{"compound": "Mn3STe2", "space_group": "P3m1", "method": "MACE-MPA-0 (machine-learned potential)", "remark": "without LO-TO splitting", "highest zone-center phonon frequency [cm-1]": 282}